| formula | symmetry | system | theory | remark | result |
|---|---|---|---|---|---|
| intergranular diffusion of Ga in fcc Au along the (321)[-111] symmetric tilt CSL boundary (Σ7) | - | - | r2SCAN meta-GGA | this method missed its lab check | energy of the substitutional Ga above the most stable state of Ga there 0.00 eV; energy of the pair of substitutional Ga and a vacancy on Au sites above the most stable state of Ga there 0.31 eV; energy of the Ga interstitial or interstitialcy above the most stable state of Ga there 0.27 eV |
| Y-doped wurtzite GaN with Y on 8.33% of cation sites | - | (0001) film, -3% biaxial strain, one Ga44Y4N48 SQS, lowest-barrier unconstrained switching path found, 48 f.u. | DFT-LDA | not checked against measurements | switching barrier 110.0 meV per formula unit |
| gas-phase reaction LaCp2(CF3) → LaCp2 + CF3 | - | - | a collision-limit estimate on ωB97M(2)//PBE0-D3(BJ) | not checked against measurements | log10 of an upper bound on the high-pressure rate constant in s⁻¹ (200 °C) -19.8; log10 of an upper bound on the high-pressure rate constant in s⁻¹ (300 °C) -13.2; log10 of an upper bound on the high-pressure rate constant in s⁻¹ (400 °C) -8.6 |
| O-covered Ir(111) (0.25 ML, fcc sites, 2×2) | - | C atom (bonded to H, N and C; one of 2 alike) of intact adsorbed pyridine, at a coverage of 0.98/nm² | r2SCAN on r2SCAN+rVV10 geometries | at best metastable, as a reacted form is lower | Bader charge of C (ground state) 0.46 e; Bader charge of C (with the core hole, counting its charge) -0.75 e; adsorbate's gain of Bader electrons with the core hole (which overstates the charge transfer) 0.73 |
| monoclinic hafnium oxide | - | Cu interstitial (Cu_i), N↑ − N↓ equivalent to 1 μB at q = 0 and 0 μB at q = -1 | r2SCAN meta-GGA | one charge is never the lowest (negative U); this method missed its lab check | transition level above valence band (0/-1) 3.88 eV; transition level below conduction band (0/-1) 0.71 eV |
| the reaction SiH3F* → SiH2F* + H* on Si-terminated hexagonal MoSi2(10-11) | - | - | r2SCAN+rVV10//rev-vdW-DF2 | the same calculation in rev-vdW-DF2 missed its lab check; the saddle is mainly another motion than the bond's breaking | activation barrier from the adsorbed reactant 0.24 eV; energy of the transition state relative to the gas-phase reactant -0.03 eV |
| Cd diffusion in the fcc Cu matrix, away from grain boundaries | - | - | r2SCAN meta-GGA | this method missed its lab check | energy of the substitutional Cd above the most stable state of Cd there 0.00 eV; energy of the pair of substitutional Cd and a vacancy on Cu sites above the most stable state of Cd there 0.91 eV |
| zirconium nitride (ZrN) | Fm-3m | substitutional Pt on the N site (Pt_N), Δμi ≤ 0 and vacancy E_f ≥ 0 as the only bounds on the rich limits, no limits from other compounds | r2SCAN meta-GGA | not checked against measurements | solution energy (Zr-rich, Pt from bulk Pt) 2.20 eV; solution energy (N-rich, Pt from bulk Pt) 4.41 eV |
| amorphous In-Ga-Zn oxide (In:Ga:Zn = 4:2:3) | - | Zn atom (bonded to 4 O; 2.47 Å from the defect) at interstitial H (charge -1; as a hydroxyl; nearest metals Ga at 2.3 Å, Zn at 2.5 Å, Zn at 2.5 Å, Zn at 2.5 Å and Ga at 2.6 Å) | r2SCAN meta-GGA | such values missed their lab check; a learned potential made the glass; it may ionize in a larger cell; metals trap two of the electrons, and in HSE06 such forms are almost never as stable as charge +1 | quadrupole coupling C_Q of ⁶⁷Zn -16.1 MHz; field-gradient asymmetry η 0.38 |
| Al-doped polar orthorhombic HfO2 (Pca2₁) with Al on 12.5% of cation sites and charge-compensating vacancies on 3.12% of O sites | - | zero stress, single Hf28Al4O62 SQS, single domain, axis 1 ∥ long axis, axis 3 ∥ P (fluorite reference) | DFT-LDA | not checked against measurements; a more distorted form of the stress-free polar phase is lower; uncertain, as one strain is very soft | piezoelectric constant d33 -4.5 pm/V; piezoelectric constant d31 -3.7 pm/V; piezoelectric constant d32 -1.6 pm/V; piezoelectric constant d15 -1.5 pm/V; piezoelectric constant d24 6.6 pm/V |
| molybdenum phosphide (MoP) | P-6m2 | free-standing [10-10] nanowire (d = 0.63 nm), 12 atoms per unit cell, composition Mo6P6, T = 300 K, transport along the wire axis | PBEsol on rescaled r2SCAN geometries | not checked against measurements; partly reconstructed from the ideal cut | ballistic conductance (Fermi level shifted by -0.2 eV) 1.99 G₀; ballistic conductance (Fermi level shifted by -0.1 eV) 2.00 G₀; ballistic conductance (Fermi level shifted by +0.1 eV) 1.49 G₀; ballistic conductance (Fermi level shifted by +0.2 eV) 0.924 G₀ |
| clean TiN (100) facet | - | full inhibitor layer of methanethiol (bound by MeSH → CH3S* + ½ H2), surface cell area 1.78 nm², 6.2 molecules nm⁻² | r2SCAN+rVV10 | its electronic state is in doubt | diameter of the widest opening once the most weakly held molecule is removed 1.4 Å; fraction of the surface covered by the molecules' van der Waals spheres 0.94; diameter of the widest opening 0.9 Å; mean height of the molecules' top atoms above the surface 4.0 Å |
| pair of neutral V and Sr atoms in vacuum | - | energies in the center-of-mass system, collision at zero impact parameter, lowest state found | scalar-relativistic r2SCAN | not checked against measurements; r2SCAN's free V atom has a configuration that isn't the lowest in CCSD(T) | distance of closest approach (at 1 eV) 2.031 Å; distance of closest approach (at 3 eV) 1.841 Å; distance of closest approach (at 10 eV) 1.586 Å; distance of closest approach (at 30 eV) 1.330 Å; distance of closest approach (at 100 eV) 1.048 Å; distance of closest approach (at 300 eV) 0.810 Å |
| boron-doped amorphous silica (4 B per 15 Si, Si30B8O72 supercell) | - | reaction B-O + HF → B-F + H-O of one molecule with one B-O bond, molecule still unreacted next to one typical bond of 1.36 Å, first shell of 3 O around the attacked B and 1 B + 1 Si around the departing O, whose bond angle is 125° | r2SCAN+rVV10 | the glass is a bond-switching model | Bader charge of the attacked B 2.42 e; Bader charge of the leaving O -1.61 e; Bader charge of the molecule's F -0.79 e; Bader charge of the transferred H 0.75 e |
| surface decomposition of CH3CHCH* to CH3CCH* + H* on the Al termination of Al3Ti(110) | - | - | harmonic transition-state theory on RPBE//rev-vdW-DF2 | - | log10 of the forward rate constant in s⁻¹ (200 °C) 4.0; log10 of the forward rate constant in s⁻¹ (300 °C) 5.5; log10 of the forward rate constant in s⁻¹ (400 °C) 6.5; log10 of the backward rate constant in s⁻¹ (300 °C, per site at unit coverages) 7.6 |
| the gas-phase dissociative ionization e⁻ + ZnCl2(PMe3) → ZnCl(PMe3)⁺ + Cl + 2 e⁻ | - | - | ωB97M-V//ωB97X-D3(BJ) | not checked against measurements | thermochemical threshold energy at 0 K 9.97 eV |
| CH3NC(CH3)NCH2* dissociation to CH3NC(CH3)NCH* + H* at the (111) surface of nickel | - | - | harmonic transition-state theory on RPBE//rev-vdW-DF2 | - | log10 of the forward rate constant in s⁻¹ (200 °C) 7.4; log10 of the forward rate constant in s⁻¹ (300 °C) 8.5; log10 of the forward rate constant in s⁻¹ (400 °C) 9.2; log10 of the backward rate constant in s⁻¹ (300 °C, per site at unit coverages) 7.7; log10 of the reaction probability per collision from the gas (300 °C) -2.0 |
| thermal atomic layer deposition of IrAl from Ir(CH2CHCH2)3 followed by Al(C2H5)3 on the mixed Al/Ir-terminated IrAl(110) surface | - | doses: 10 Pa for 2 s then 100 Pa for 10 s, with 5 s purges | a mean-field microkinetic model on rev-vdW-DF2 (worse than guessing on published processes) | this model missed its lab check; the model has no sink for the precursor's carbon, so any that stays limits growth; no growth of IrAl, with solid C favoured; that may be false, as this functional puts deposition too far uphill; not yet steady | net Al growth per cycle (400 °C) 0.046 atoms/nm²; net Ir growth per cycle (400 °C) 0.00 atoms/nm² |
| clean W(100) surface | - | one impact of a neutral 25 eV He atom, normally incident, aimed 0.53 Å from a top-layer W atom and 1.73 Å from one 1.5 Å deep, substrate temperature 0 K, depths relative to the highest substrate atom, negative above it | r2SCAN molecular dynamics | one trajectory, not a mean | distance from the projectile to its nearest atom (at 0.4 fs) 3.51 Å; distance from the projectile to its nearest atom (at 2.2 fs) 2.87 Å; distance from the projectile to its nearest atom (at 4.1 fs) 2.24 Å; distance from the projectile to its nearest atom (at 6 fs) 1.61 Å; distance from the projectile to its nearest atom (at 8.5 fs) 1.04 Å; distance from the projectile to its nearest atom (at 11.1 fs) 1.55 Å |
| adsorbed CH2CHC on the silicon-terminated (210) surface of HfSi (indexed with b < c < a) | - | - | rev-vdW-DF2 | - | shortest bond from adsorbate C to surface Si 1.89 Å; shortest bond from adsorbate C to surface Hf 2.21 Å; longest C-C bond length within the adsorbate 1.42 Å; longest C-H bond length within the adsorbate 1.10 Å |
| amorphous SiCN:H with a hydrogen content of 39 at.% (simulation cell Si36N22C28H54) | - | reaction Si-CH3 + HBr → Si-Br + CH4 of one molecule with one Si-CH3 bond, attack on Si bonded to 2 N and 2 C, cleaving one typical 1.86 Å bond to C that carries 3 H and 1 Si, at 110°, 111° and 112° to that bond | transition-state theory on r2SCAN+rVV10 | not checked against measurements; the glass is a bond-switching model; no tunnelling or back reaction | log10 of the prefactor in s⁻¹ (including the zero-point term, 25 °C) 12.4; log10 of the rate constant in s⁻¹ (once the molecule is beside the bond, 400 °C) 3.2; log10 of the rate per bond in s⁻¹ (in equilibrium with the gas at 1 bar, 400 °C) -2.2; log10 of the prefactor in s⁻¹ (including the zero-point term, 400 °C) 13.1; log10 of the rate constant in s⁻¹ (once the molecule is beside the bond, 900 °C) 7.6; log10 of the rate per bond in s⁻¹ (in equilibrium with the gas at 1 bar, 900 °C) 1.6 |
| InGaZnO4 quenched into the amorphous state at 270 K ps⁻¹ | - | Zn atom (bonded to 4 O; 3.88 Å from the defect) at an O vacancy holding two H (charge +2; as one H on metal and a hydroxyl; the missing O was bonded to 2 In, 1 Ga and 1 Zn; nearest metals Ga at 1.7 Å, Zn at 2.2 Å, In at 2.3 Å, In at 2.3 Å and In at 3.7 Å) | r2SCAN meta-GGA | not checked against measurements; a learned potential made the glass; without the cell's charged background, about 0.2 eV higher per unit of positive charge; with the core hole its sign may differ | initial-state Zn 1s binding-energy shift (relative to its element's mean in the defect-free film) 0.10 eV; initial-state Zn 1s binding-energy shift (relative to the same atom without the defect) 0.32 eV |
| MoF6 on amorphous SiO2 carrying OSiMe3 and OH at 2.1 and 2.1 per nm², respectively | - | coverage 0.69 × 10¹⁴ cm⁻², molecular state | RPBE-D3//r2SCAN+rVV10 | not checked against measurements; distant slab atoms move, so it may depend on the cell's size; one small patch, and a learned potential made the glass; the surface is metastable, as it has a lower form; at best metastable, as a reacted form is lower in r2SCAN+rVV10 | adsorption energy (negative if bound) 0.13 eV |
| ZrIr | Cmcm | (111)-oriented single crystal, current direction [10-1], completely diffuse boundary scattering at the surfaces | r2SCAN + a Boltzmann size-effect model | not checked against measurements; its bulk resistivity comes from a calculation that missed its lab check | thin-film resistivity at 295 K (5 nm thick) 31.9 μΩ cm; thin-film resistivity at 295 K (10 nm thick) 22.6 μΩ cm; thin-film resistivity at 295 K (20 nm thick) 17.3 μΩ cm |